Formula & Space group & Case & Theory & E_vac − EF [eV] \\
\hline
hexagonal Nb2Co3Ge (niobium cobalt germanide) & No. 194 & (10-10)-oriented surface, 12.6 Å slab & LDA & 4.6 \\